Computed values

We ran DFT (PBEsol) on MgScRhPt (P-42m) and found that its computed energy band gap is 0.00 eV. We ran DFT (PBEsol) on the (110) face of V2Pt3Zn (P4/mmm, #123) (5.8-Å-thick slab) and found that its computed energy band gap is 0.00 eV. When the (110) surface of IrRhIn2 (Fm-3m) (9.1 Å film) is calculated with HISS+SOC, the computed energy band gap is 0.00 eV. When the (11-20) face of Ge6SiC (R3m, #160) (5.7-Å-thick slab) is calculated with HSE06 hybrid DFT, the computed energy band gap is 0.00 eV. We ran HSE06 hybrid DFT on the (010) face of HfZrW2C4 (C2/m, #12) (7.9-Å-thick slab) and found that its computed energy band gap is 0.00 eV. When the (110) face of MgAu2Sn (Fm-3m, #225) (4.8-Å-thick slab) is calculated with DFT (PBEsol), the computed energy band gap is 0.00 eV. When CdSn3At8 (Pm, #6) is calculated with HSE06 hybrid DFT, the computed energy band gap is 1.71 eV. When the (100) face of BaCu2P2 (I4/mmm, #139) (7.9-Å-thick slab) is calculated with HSE06 hybrid DFT, the computed energy band gap is 0.00 eV. We ran rev-vdW-DF2 on SnGeO3 (R-3, #148) and found that its computed energy band gap is 2.68 eV. We ran DFT-LDA on a (11-20) film of KCuTe (~11 Å thick, indexed on the ordered crystal's axes) and found that its computed energy band gap is 1.52 eV. When the (11-20) face of FePtPdNi (R3m, #160) (8.0-Å-thick slab) is calculated with DFT (PBEsol), the computed energy band gap is 0.00 eV. When hexagonal YGaO3 (P63cm, #185) is calculated with DSH, the computed energy band gap is 5.93 eV.